free pair of neutral helium and magnesium atoms, lowest electronic state found, spin-unrestricted by scalar-relativistic r2SCAN -> expectation value of S² (3.25 Å apart) 0.00
an isolated pair of neutral Kr and Rb atoms, lowest electronic state found, spin-unrestricted by scalar-relativistic r2SCAN -> expectation value of S² (1.3 Å apart) 3.75, expectation value of S² (1.4 Å apart) 0.76, expectation value of S² (1.5 Å apart) 0.75, expectation value of S² (1.6 Å apart) 0.75, expectation value of S² (1.8 Å apart) 0.75, expectation value of S² (2 Å apart) 0.75
an isolated pair of neutral Li and Hg atoms, lowest electronic state found, spin-unrestricted by scalar-relativistic r2SCAN -> expectation value of S² (0.125 Å apart) 3.75, expectation value of S² (0.15 Å apart) 3.75, expectation value of S² (0.2 Å apart) 3.75, expectation value of S² (0.25 Å apart) 3.75, expectation value of S² (0.3 Å apart) 3.75, expectation value of S² (0.35 Å apart) 0.76
an isolated pair of neutral Ba and Ta atoms, lowest electronic state found, spin-unrestricted by scalar-relativistic r2SCAN -> expectation value of S² (0.4 Å apart) 0.75, expectation value of S² (0.45 Å apart) 0.75, expectation value of S² (0.5 Å apart) 0.75, expectation value of S² (0.6 Å apart) 0.75, expectation value of S² (0.7 Å apart) 3.78, expectation value of S² (0.8 Å apart) 0.76
free pair of neutral tellurium and xenon atoms, lowest electronic state found, spin-unrestricted by scalar-relativistic r2SCAN -> expectation value of S² (3.75 Å apart) 2.01
an isolated pair of neutral B and Nb atoms, lowest electronic state found, spin-unrestricted by scalar-relativistic r2SCAN -> expectation value of S² (0.4 Å apart) 2.00, expectation value of S² (0.45 Å apart) 2.00, expectation value of S² (0.5 Å apart) 2.01, expectation value of S² (0.6 Å apart) 2.01, expectation value of S² (0.7 Å apart) 1.00, expectation value of S² (0.8 Å apart) 1.00
free pair of neutral helium and boron atoms, lowest electronic state found, spin-unrestricted by scalar-relativistic r2SCAN -> expectation value of S² (1.2 Å apart) 0.77, expectation value of S² (1.3 Å apart) 0.77, expectation value of S² (1.4 Å apart) 0.77, expectation value of S² (1.5 Å apart) 0.76, expectation value of S² (1.6 Å apart) 0.76, expectation value of S² (1.8 Å apart) 0.76
an isolated pair of neutral Ne and Ta atoms, lowest electronic state found, spin-unrestricted by scalar-relativistic r2SCAN -> expectation value of S² (0.6 Å apart) 0.75, expectation value of S² (0.7 Å apart) 0.75, expectation value of S² (0.8 Å apart) 0.75, expectation value of S² (0.9 Å apart) 0.77, expectation value of S² (1 Å apart) 0.76, expectation value of S² (1.1 Å apart) 0.76